DFT results

| crystal | case | theory | remark | result |
|---|---|---|---|---|
| H2 on bare, buckled-dimer Si0.5Ge0.5(100) with p(2×2) periodicity | non-dissociative adsorption, θ = 0.82 nm⁻² | r²SCAN+rVV10 | one random arrangement of the alloy | shortest nonbonded distance from adsorbate H to surface Si 3.34 Å; largest change in H-H bond length on adsorption 0.005 Å |
| atomic H adsorbed on α-cristobalite SiO2(101) with 4.9 Si-H per nm² | coverage of 0.61 nm⁻² | r²SCAN+rVV10 | at best metastable, as a reacted form is lower in r2SCAN+rVV10 | shortest nonbonded distance from adsorbate H to surface Si 3.29 Å |
| SiH2(NEt2)2 adsorbed on Si(100)-(2×1), with one F on each dimer atom | non-dissociative adsorption, θ = 0.42 nm⁻² | r²SCAN+rVV10 | - | shortest nonbonded distance from adsorbate H to surface Si 2.83 Å; largest change in Si-H bond length on adsorption 0.033 Å |